According to DFT-PBE, the (110) surface of Sc2PtZn (space group Fm-3m) (9.3 Å film) has a near-Fermi-level density of states (DOS, window half-width ≈ 0.2 eV) of 0.765 states/eV per atom.
According to DFT-PBE, ordered Na0.5Li0.5TiO2 (space group C2/m) has a near-Fermi-level density of states (DOS, window half-width ≈ 0.4 eV) of 0.480 states/eV per atom.